Simulation summary

optB88-vdW//rev-vdW-DF2 predicts that the dissociation of adsorbed CH3O into adsorbed CH3 and O on Ni/Si-terminated NiSi(010) (b < a < c setting) (remark: the same calculation in rev-vdW-DF2 missed its lab check) has a forward activation barrier from the adsorbed reactant of 1.31 eV.
RPBE//rev-vdW-DF2 predicts that the bond-breaking step N2H4* → NH2NH* + hydrogen adatom on rhodium (211) with a preadsorbed NH density of 9.4 nm⁻² (slab area 1.07 × 10⁻¹⁴ cm² per cell) (remark: the surface itself rearranges) has a forward activation barrier from the adsorbed reactant of 1.20 eV, a reverse barrier height, Eb,rev, from products at infinite separation on the surface of 1.09 eV, an Ea,app (from the gas-phase reactant) of 1.17 eV and a ΔETS relative to the clean surface (gas-phase reference for both) of 1.25 eV.
rev-vdW-DF2 predicts that the reaction CH2* → CH* + H* on Ru(10-11) (remark: this method missed its lab check) has a forward activation barrier from the adsorbed reactant of 0.11 eV.
rev-vdW-DF2 gives Ta(CH3)3(NH3)Cl2(ads) → Ta(CH3)2(NH3)Cl2(ads) + CH3(ads) on ε-TaN(10-11) (N termination) (remark: this method missed its lab check; the barrier may be far too high, as the path may not begin at the reactant's lowest pose) a forward activation barrier from the adsorbed reactant of 0.66 eV.
optB88-vdW//rev-vdW-DF2 predicts that the surface reaction CCHCH(O)CCC_ads → CCCCHO_ads + CHC_ads over Mo(110) (remark: the same calculation in rev-vdW-DF2 missed its lab check) has a forward activation barrier from the adsorbed reactant of 0.41 eV.
optB88-vdW//rev-vdW-DF2 predicts that the reaction IrH(CO)3* → IrH(CO)2* + CO* on Ir(111) (remark: the same calculation in rev-vdW-DF2 missed its lab check) has a forward activation barrier from the adsorbed reactant of 0.00 eV.
optB88-vdW//rev-vdW-DF2 predicts that the reaction (Cp)* → CHCHCHCHCH* on Al/Rh-terminated RhAl(110) (remark: the same calculation in rev-vdW-DF2 missed its lab check) has a forward activation barrier from the adsorbed reactant of 1.70 eV.
RPBE//rev-vdW-DF2 gives CHC_ads → C2_ads + H_ads on aluminum-terminated Al3Ti(110) a forward activation barrier from the adsorbed reactant of 1.10 eV.
RPBE//rev-vdW-DF2 gives breakdown of CNH2 already adsorbed on N/Ti-terminated TiN(100) into NH2* and adsorbed C a forward activation barrier from the adsorbed reactant of 0.76 eV.
RPBE//rev-vdW-DF2 predicts that the reaction CH2CCH* → CHCCH* + H* on Cu(111) has a forward activation barrier from the adsorbed reactant of 1.44 eV.
optB88-vdW//rev-vdW-DF2 gives the decomposition of surface-bound COOH to surface-bound CO and OH on silicon-terminated C54-TiSi2(111) (remark: the same calculation in rev-vdW-DF2 missed its lab check) a forward activation barrier from the adsorbed reactant of 0.60 eV.
r2SCAN+rVV10//rev-vdW-DF2 predicts that Al–Cp bond cleavage in adsorbed Al(CH3CH(CH2)CH3)(Cp) that leaves both Al(CH3CH(CH2)CH3) and Cp bound to Al/Co-terminated CoAl(110) (remark: the same calculation in rev-vdW-DF2 missed its lab check; the program warned about an electronic state; the slab's lower magnetic state isn't used) has a forward activation barrier from the adsorbed reactant of 0.53 eV.
RPBE//rev-vdW-DF2 predicts that the CH3CH* → CH3* + CH* step on the Si-terminated IrSi(011) surface, indexed with b < a < c has a forward activation barrier from the adsorbed reactant of 1.91 eV.
RPBE//rev-vdW-DF2 gives Mo(NH)(OH)Cl_ads → Mo(OH)Cl_ads + NH_ads on Mo2N(001) (β phase, Mo/N surface termination) (remark: a much lower path may exist) a forward activation barrier from the adsorbed reactant of 1.31 eV.
rev-vdW-DF2 predicts that the elementary step CH3NCH2* → CH3NCH* + H* on the Si-terminated (011) surface of MnP-type RhSi (axes b < a < c) (remark: this method missed its lab check) has a forward activation barrier from the adsorbed reactant of 0.61 eV and an Ea,app (from the gas-phase reactant) of -0.87 eV.
r2SCAN+rVV10//rev-vdW-DF2 gives CHOH* → CH* + OH* on Al-terminated Al3Ta(110) (remark: the same calculation in rev-vdW-DF2 missed its lab check) a forward activation barrier from the adsorbed reactant of 0.07 eV.
RPBE//rev-vdW-DF2 predicts that the reaction CO2* → CO* + O* on Si-terminated CoSi2(111) precovered with 3.6 CO per nm² (slab area 1.12 × 10⁻¹⁴ cm² per cell) has a forward activation barrier from the adsorbed reactant of 0.70 eV, a reverse barrier height, Eb,rev, from products at infinite separation on the surface of 0.34 eV and a ΔETS relative to the clean surface (gas-phase reference for both) of -0.05 eV.
RPBE//rev-vdW-DF2 predicts that Ru(cyclo[CCHCHCHCHCH])* → Ru* + cyclo[CCHCHCHCHCH]* on Al-terminated RuAl(100) (remark: only an estimate, as no saddle converged) has a forward activation barrier from the adsorbed reactant of 0.60 eV.
r2SCAN+rVV10//rev-vdW-DF2 gives bond scission in adsorbed SiCl2OC(CH3)(CHC(CH3)(O)) yielding the adsorbates SiClOC(CH3)(CHC(CH3)(O)) and Cl on the Si-terminated (011) facet of PtSi (cell edges b < a < c) (remark: the same calculation in rev-vdW-DF2 missed its lab check; the barrier may be far too high, as the path may not begin at the reactant's lowest pose) a forward activation barrier from the adsorbed reactant of 0.49 eV.
optB88-vdW//rev-vdW-DF2 predicts that the reaction CH3NCH* → CH3N* + CH* on Mo/Si-terminated tetragonal MoSi2(110) (remark: the same calculation in rev-vdW-DF2 missed its lab check) has a forward activation barrier from the adsorbed reactant of 1.22 eV.
r2SCAN+rVV10//rev-vdW-DF2 predicts that the reaction NiCp(NO)* → Ni(Cp)* + NO* on Al/Ni-terminated NiAl(110) (remark: the same calculation in rev-vdW-DF2 missed its lab check) has a forward activation barrier from the adsorbed reactant of 0.63 eV and an Ea,app (from the gas-phase reactant) of -1.87 eV.
RPBE//rev-vdW-DF2 gives SiCl3CH3_ads → SiCl2CH3_ads + Cl_ads on silicon-terminated NbSi2(10-12) (remark: the reactant is unbound in this method, so this means little) a forward activation barrier from the adsorbed reactant of 0.86 eV.
r2SCAN+rVV10//rev-vdW-DF2 predicts that the decomposition of surface-bound WF5 to surface-bound WF4 and fluorine adatom on W(110) (remark: the same calculation in rev-vdW-DF2 missed its lab check; the saddle is mainly another motion than the bond's breaking) has a forward activation barrier from the adsorbed reactant of 0.28 eV.
RPBE//rev-vdW-DF2 gives cyclo[C(CH2CH3)(SiI)CHCHCHCH]* → cyclo[C(CH2CH3)(Si)CHCHCHCH]* + I* on Ni-terminated δ-Ni2Si(100) (axes b < a < c) a forward activation barrier from the adsorbed reactant of 0.02 eV.
r2SCAN+rVV10//rev-vdW-DF2 predicts that the surface reaction CH2CH_ads → CH2_ads + CH_ads over Ni(111) (remark: the same calculation in rev-vdW-DF2 missed its lab check) has a forward activation barrier from the adsorbed reactant of 0.87 eV.
optB88-vdW//rev-vdW-DF2 predicts that the reaction cyclo[CH2CH2CH2CH2CH]* → cyclo[CH2CH2CH2CHCH]* + H* on Si-terminated HfSi(210) (axes b < c < a) (remark: the same calculation in rev-vdW-DF2 missed its lab check) has a forward activation barrier from the adsorbed reactant of 0.34 eV.
rev-vdW-DF2 gives the decomposition of surface-bound CH3CH2C to surface-bound CH3CHC and hydrogen adatom on Co(0001) (remark: this method missed its lab check) a forward activation barrier from the adsorbed reactant of 0.58 eV.
optB88-vdW//rev-vdW-DF2 gives Ni(cyclo[CCHCHCHCH])(NO)* dissociation on Si-terminated NiSi2(111) (forming Ni(NO)* + cyclo[CCHCHCHCH]*) (remark: the same calculation in rev-vdW-DF2 missed its lab check) a forward activation barrier from the adsorbed reactant of 1.51 eV.